{"formula": "cubic LaMg₃ (100) on cubic CdO (100)", "xc": "r²SCAN+rVV10", "shortest distance across [Å]": 1.98}
{"formula": "Fm-3m YP(100) on R-3m SrCN2(01-12)", "xc": "r²SCAN+rVV10", "shortest distance across [Å]": 2.45, "interface dipole [eV]": 1.41}